Simulation summary

Task: estimate the DFT (PBE) result for trigonal PdAu₂InSn in P3m1, no. 156.
Answer: ρ_calc 11.27 g/cm^3, avg. NN distance r_NN 2.774 Å, cell parameter a 4.635 Å, lattice constant c 5.811 Å and average distance from the Pd site to its 6 nearest neighbors 2.921 Å

Q: What does r2SCAN meta-GGA give for Ba3SnNb2O9 in P4/mmm?
A: The ρ_calc is 6.844 g/cm^3, the avg. NN distance r_NN is 2.220 Å, the cell parameter a is 4.104 Å, the lattice constant c is 12.40 Å and the average distance from the Sn site to its 6 nearest neighbors is 2.061 Å.

Task: estimate the r²SCAN+D3(BJ) result for trigonal WZrS₄ in P-3m1, no. 164.
Answer: ρ_calc 5.567 g/cm^3, avg. NN distance r_NN 2.487 Å, cell parameter a 3.353 Å, lattice constant c 24.71 Å and average distance from the Zr site to its 6 nearest neighbors 2.525 Å

Task: estimate the r2SCAN meta-GGA result for trigonal ThSn₂O₆ in P-31m, no. 162.
Answer: ρ_calc 7.501 g/cm^3, avg. NN distance r_NN 2.100 Å, cell parameter a 5.364 Å, lattice constant c 5.024 Å and average distance from the Sn site to its 6 nearest neighbors 2.068 Å

Q: What does DFT (PBEsol) give for tetragonal Hg₂Cd₂O₃Se in P4/mmm, no. 123?
A: The ρ_calc is 9.540 g/cm^3, the avg. NN distance r_NN is 2.282 Å, the cell parameter a is 3.664 Å, the lattice constant c is 9.763 Å and the average distance from the Se site to its 6 nearest neighbors is 2.638 Å.

Task: estimate the rVV10 result for trigonal GeTi₃C₃Sn in P3m1, no. 156.
Answer: ρ_calc 4.750 g/cm^3, avg. NN distance r_NN 2.163 Å, cell parameter a 3.599 Å, lattice constant c 11.56 Å and mean first-shell distance at the Ti site 2.088 Å

Task: estimate the DFT-LDA result for tetragonal Sr₂RuPbO₆ in I4/m, no. 87.
Answer: ρ_calc 7.268 g/cm^3, avg. NN distance r_NN 2.090 Å, cell parameter a 5.620 Å, lattice constant c 8.384 Å and average distance from the Pb site to its 6 nearest neighbors 2.211 Å

Q: What does DFT (PBE) give for rhombohedral BaYbPI in R3m, no. 160?
A: The ρ_calc is 5.571 g/cm^3, the avg. NN distance r_NN is 3.096 Å, the cell parameter a is 4.509 Å, the lattice constant c is 23.79 Å and the average distance from the I site to its 6 nearest neighbors is 3.559 Å.

Q: What does rev-vdW-DF2 give for Pd2PBr in P-6m2?
A: The ρ_calc is 6.295 g/cm^3, the avg. NN distance r_NN is 2.387 Å, the cell parameter a is 4.064 Å and the mean first-shell distance at the Pd site is 2.434 Å.

Task: estimate the DFT (PBEsol) result for tetragonal VNbO₄ in I-4m2, no. 119.
Answer: ρ_calc 4.812 g/cm^3, avg. NN distance r_NN 1.969 Å, cell parameter a 3.857 Å, lattice constant c 9.641 Å and average distance from the V site to its 6 nearest neighbors 1.988 Å

Task: estimate the DFT (PBE) result for hexagonal CrN (chromium nitride) in P-6m2, no. 187.
Answer: ρ_calc 6.784 g/cm^3, avg. NN distance r_NN 2.020 Å, cell parameter a 2.681 Å, lattice constant c 2.596 Å and average distance from the Cr site to its 6 nearest neighbors 2.020 Å
When CrN (fcc, Fm-3m) is measured, the density is 6.12 g/cm³.

Q: What does PBE+D3(BJ) give for MoWS2Te2 in P-6m2?
A: The ρ_calc is 8.132 g/cm^3, the avg. NN distance r_NN is 2.563 Å, the cell parameter a is 3.302 Å, the lattice constant c is 12.95 Å and the average distance from the W site to its 6 nearest neighbors is 2.442 Å.